- clean (111) surface of rhodium, Ru atom (in C5H5Ru; bonded to 5 C, and to 3 Rh of the surface) of reacted RuCp2 (split into C5H5Ru (on Rh) and C5H5 (on Rh)), coverage 1.01 per nm²: r²SCAN+rVV10 (remark: other products may be lower) shortest Ru-C bond distance 2.23 Å, max. Ru-C bond distance 2.24 Å, shortest Ru–Rh bond length to the surface 2.43 Å, largest Ru(adsorbate)–Rh(surface) bond distance 2.45 Å, z − z(top heavy atom of the adsorbate-free surface) 1.8 Å